Calculated properties

| compound | space group | system | method | lowest ω_opt(Γ) (< 0 if imaginary) [1/cm] |
|---|---|---|---|---|
| Na3TeF | Pm-3m | -2.4% equibiaxial strain in (001), other strain components zero | hybrid DFT (HSE06) | 116.5 |